Calculated properties

AM05 gives Ge3Si in R3m (+1% biaxial strain in the (0001) plane) a strain energy per atom of 2.401 meV per atom and a mean in-plane stress (negative in compression) of 1.693 GPa.
DFT (r2SCAN) predicts that double perovskite Ba2ScSbO6 has an incompressibility of 155 GPa.
hybrid DFT (HSE06) predicts that TiTaMoAl in F-43m has a theoretical energy gap of 0.00 eV.
WC gives CsRbSn2O3 in R-3m an effective mass of electrons of 0.30 m0.
OFR2 gives Au2AlGaS4 in I-4 a harmonic mean of the directional hole effective masses of 0.322 m0.
PET-OMat-S (machine-learned potential) predicts that MnCo2Sn3 in Cmmm ((100)-plane biaxial strain: +2%) has an atomic volume of 18.6 Å³ per atom.
DFT (r2SCAN) predicts that MgCd4S2Se3 in R3m has a unit-cell parameter a of 4.232 Å, a unit cell dimension c of 52.01 Å, a calculated density of 4.787 g/cm^3, an average nearest-neighbour interatomic distance of 2.572 Å, a smallest first-neighbour distance of magnesium of 2.530 Å and a distance from Mg to its farthest first-shell neighbor of 2.574 Å.
HSE06+BSE gives elpasolite Cs2KScCl6 in Fm-3m a binding energy of the first direct exciton of 2.054 eV, an EX (lowest bright state) of 4.126 eV and an index of refraction at 589 nm (excitons included) of 1.778.
PET-OMAD-S+D3(BJ) (machine-learned potential) predicts that Mg6TeS5 in Cm has a maximum phonon frequency at Γ (simulation cell) of 405.0 cm⁻¹.
hybrid DFT (HSE06) gives WO3 in P-421m (-1.5% biaxial strain in the (001) plane) a theoretical energy gap of 2.16 eV. Experimentally, unstrained WO3 (phase not stated) has a band gap of 2.8 eV (orthorhombic).
hybrid DFT (HSE06) gives ScZrTi2As2 in I4mm (remark: without LO-TO splitting) a highest phonon wavenumber at q = 0 (without LO–TO splitting) of 356 cm⁻¹.
DFT (r2SCAN) gives BaSrLa4Zn2O10 in I422 an ε(0) of 48.8.
hybrid DFT (HSE06) predicts that HfInN2 in P4/mmm has an atomic volume of 12.3 Å³ per atom.
DFT (PBEsol) gives Ni3In2Se2 in R-3m (at 4 GPa) a softest optical mode frequency at q = 0 (negative if unstable) of 85.45 cm⁻¹.
DFT (r2SCAN) predicts that Y3Cu2Ag in P4/mmm has an electron-phonon resistivity at 300 K of 23.1 μΩ-cm.
PET-OMAD-S (machine-learned potential) gives AlP (aluminum phosphide) in P4_2/mnm (ε_[001] = -1.5%, uniaxial) an atomic volume of 21.3 Å³ per atom.
PET-OMAD-S (machine-learned potential) predicts that TaRuC in P-62m has an incompressibility of 327 GPa.
optB88-vdW gives CaPdAu in Imma a DOS near EF (about ±0.2 eV) of 0.328 states/eV per atom.
r2SCAN+D4 gives BaSrCa2O2Te2 in P3m1 (+2.4% biaxial strain in the (0001) plane) a strain energy per atom of 5.460 meV per atom and a mean in-plane stress (negative in compression) of 1.195 GPa.
rMS-RPBEl predicts that CdAu2Al in P4/mmm has an enthalpy of formation of -0.26 eV/atom.
hybrid DFT (HSE06) predicts that Ti3Mo2Rh in P4/mmm has a DOS near EF (about ±0.2 eV) of 0.744 states/eV per atom.
DFT (LDA) gives MgSnSe3 in R-3 a theoretical energy gap of 0.00 eV.
mBEEF gives InAlSb2 in P-4m2 (+2% biaxial (001) strain at constant perpendicular cell length) a theoretical energy gap of 0.61 eV.
GFN1-xTB (tight binding) gives In2GaAlP4 in Cm ((100)-plane biaxial strain: -2.4%) an atomic volume of 23.1 Å³ per atom.